Computed values

With DFT (r2SCAN), we obtain for C15 SrAl2 a density of states N(E) averaged over approximately EF ± 0.2 eV of 0.472 states/eV per atom.
With DFT-PBEsol, we obtain for PtPdNi2Ge4 (Pm) a density of states N(E) averaged over approximately EF ± 0.2 eV of 0.282 states/eV per atom.
With DFT-PBEsol, we obtain for FeCoPdMn (Pmmm) (remark: doubtful) a density of states N(E) averaged over approximately EF ± 0.2 eV of 0.833 states/eV per atom.
With DFT (LDA), we obtain for HgZnSe2 (C2/m) a density of states N(E) averaged over approximately EF ± 0.2 eV of 0.406 states/eV per atom.
Calculations on Cs2AuPI6 (P4/mmm) with DFT-PBEsol (remark: doubtful: the k-mesh, or the interpolation on it, may be too coarse) yield a density of states N(E) averaged over approximately EF ± 0.2 eV of 0.183 states/eV per atom.
With PBE+D3, we obtain for InGaSe3 (R3c) (remark: doubtful) a density of states N(E) averaged over approximately EF ± 0.2 eV of 0.039 states/eV per atom.
With DFT-PBE, we obtain for Ni4InGaSn2 (Pmmm) (at the lattice parameters of Ni4InGaAl2) a density of states N(E) averaged over approximately EF ± 0.2 eV of 0.247 states/eV per atom.
With DFT (r2SCAN), we obtain for Pt5Co4Pd (P4/m) a density of states N(E) averaged over approximately EF ± 0.2 eV of 0.962 states/eV per atom, a near-EF spin polarization of -67.74 % and a highest spin magnetic moment among all atomic sites of 2.199 μB.
Calculations on Al2NAs (P-4m2) with DFT-PBE yield a density of states N(E) averaged over approximately EF ± 0.2 eV of 0.228 states/eV per atom and an avg. Fermi velocity vF of 4.757 10⁵ m/s.
Calculations on Ga4As3Bi (Pmm2) (under 8 GPa pressure) with DFT (LDA) yield a density of states N(E) averaged over approximately EF ± 0.2 eV of 0.013 states/eV per atom.
With DFT (LDA), we obtain for Rh (under 5 GPa pressure) a density of states N(E) averaged over approximately EF ± 0.2 eV of 1.287 states/eV per atom and an avg. Fermi velocity vF of 6.202 10⁵ m/s.
Calculations on NbC2 (P6/mmm) with DFT-PBE yield a density of states N(E) averaged over approximately EF ± 0.2 eV of 0.458 states/eV per atom and an avg. Fermi velocity vF of 8.047 10⁵ m/s.
With DFT (r2SCAN), we obtain for BaSrRu2O6 (Amm2) a density of states N(E) averaged over approximately EF ± 0.2 eV of 0.595 states/eV per atom.
Calculations on cubic BaBiO3 (Fm-3m) with DFT (r2SCAN) yield a density of states N(E) averaged over approximately EF ± 0.2 eV of 0.098 states/eV per atom.
With DFT-PBEsol, we obtain for Pd6InBBi (P-6) a density of states N(E) averaged over approximately EF ± 0.2 eV of 0.334 states/eV per atom.
Calculations on HfSTe (P63mc) (at the lattice parameters of MoSTe) with DFT (LDA) yield a density of states N(E) averaged over approximately EF ± 0.2 eV of 0.890 states/eV per atom.